Simulation summary

L10 CoNi(110) surface [#123], 5.1 Å film / MACE-MPA-0 (machine-learned potential) / surface energy γ 2.5 J m⁻²
MoAl5(10-10) surface [#182], 4.2 Å film / r²SCAN (remark: doubtful: it includes the strain energy of another functional's geometry) / surface energy γ 2.0 J m⁻²
zinc-blende gallium bismuthide(110) surface [#216], 9.0 Å film / RPBE (remark: doubtful: it includes the strain energy of another functional's geometry) / surface energy γ 0.2 J m⁻²
orthorhombic tridymite (silica) [#20], (110) face, 13.2 Å film / revPBE (remark: doubtful: it includes the strain energy of another functional's geometry) / surface energy γ 1.6 J m⁻²; vs observed: SiO2 (amorphous): mean surface energy = 0.259 J/m² (296 K, heat of solution)